DFT results

- AgCuGeSe3 (Cc), no spin: r2SCAN+rVV10 density 5.76 g/cm³, cohesive energy 3.49 eV/atom, states at Fermi level 0.003 per eV per atom
- YB3C3 (Pm-3n): DFT (r2SCAN) magnetic moment 0.00 μB per atom
- chromium sulfide chloride (CrSCl) (I4_1/a): r2SCAN+rVV10 shear modulus 32 GPa, Young's modulus 78 GPa
- Co3RhSi2 (Pmn2_1): DFT (r2SCAN) volume 11.3 Å³ per atom
- NiPtSi2 (P21/m): DFT (r2SCAN) shear modulus 86 GPa, Young's modulus 224 GPa
- AgTiNbO5 (Cm): DFT (r2SCAN) density 5.39 g/cm³, energy above competing phases 40 meV/atom, cohesive energy 6.04 eV/atom
- In2MoO3 (Pm): DFT (r2SCAN) formation energy -1.28 eV per atom
- CaCr2O4 (Pmma): DFT (r2SCAN) magnetic moment 0.00 μB per atom
- Sr3Co2O5Br2 (Imm2), element: Co: r2SCAN+U+V (U and V by linear response) largest moment of an atom by r2SCAN+U+V 2.90 μB
- Y2Co2Ru (C2/c): DFT (r2SCAN) largest atomic moment 1.80 μB, magnetisation 0.00 T, size of the spin polarisation at Fermi level 0.00 %, lead of parallel spins over the best other order -23 meV per magnetic atom
- CaSc5Mn3 (P1): DFT (r2SCAN) largest atomic moment 3.57 μB, magnetisation 0.00 T, size of the spin polarisation at Fermi level 0.00 %, lead of parallel spins over the best other order -220 meV per magnetic atom
- MnFe2GaN4 (I-4): DFT (r2SCAN) formation energy -0.27 eV per atom
- CaRuO5 (P2_1/c): DFT (r2SCAN) magnetic moment 0.00 μB per atom
- InGaSnGe2Te (Pmma): r2SCAN+rVV10 formation energy -0.10 eV per atom
- AuGaTe2 (I-42m): r2SCANh formation energy -0.29 eV per atom
- Rb13Fe17O32 (I-4): hybrid DFT (HSE06) theoretical band gap 2.78 eV
- Ag3RhHfO5 (Pc): r2SCAN+rVV10 volume 13.8 Å³ per atom
- (11-20) Li2Zr2IrPtAlSn surface (R3m): DFT (r2SCAN) surface energy 1.76 J/m²
- ZnSbCl7 (Fddd): r2SCAN+rVV10 magnetic moment 0.00 μB per atom
- Ga2NbO5 (Cc): DFT (r2SCAN) density 5.50 g/cm³, energy above competing phases 25 meV/atom, cohesive energy 5.63 eV/atom
- ZnGeC (P-3): DFT (r2SCAN) density 5.08 g/cm³, energy above competing phases 68 meV/atom, cohesive energy 4.25 eV/atom, states at Fermi level 0.11 per eV per atom
- MgTaO (P-3m1): DFT (r2SCAN) density 9.34 g/cm³, energy above competing phases 568 meV/atom, cohesive energy 5.59 eV/atom, states at Fermi level 0.30 per eV per atom
- Y3RuSb6 (P1): r2SCAN+rVV10 (remark: the magnetic order is undecided) largest atomic moment 0.24 μB, magnetisation 0.00 T, size of the spin polarisation at Fermi level 0.00 %, lead of parallel spins over the best other order 1 meV per magnetic atom
- Bi2ZrO5 (P2_1/c): r2SCAN+rVV10 magnetic moment 0.00 μB per atom